[r2SCAN] YCaH4 in P4/mmm, #123: volume = 12.3 Å³/atom
[r2SCAN+U] V2RuO5 in Pmn2_1, #31: volume = 10.3 Å³/atom
[r2SCAN] Cs3Li2Al3TiF18 in R3m: volume = 16.6 Å³/atom
[r2SCAN] CaGeO4 in P1, #1: volume = 14.5 Å³/atom